According to r2SCAN, strontium niobium oxide (SrNb2O4) in #57 (remark: without LO-TO splitting) has a highest phonon wavenumber at q = 0 (without LO–TO splitting) of 700 cm-1. According to r2SCAN, Ba4YCuW2O12 in #123 (remark: has imaginary modes; without LO-TO splitting) has a highest phonon wavenumber at q = 0 (without LO–TO splitting) of 845 cm-1.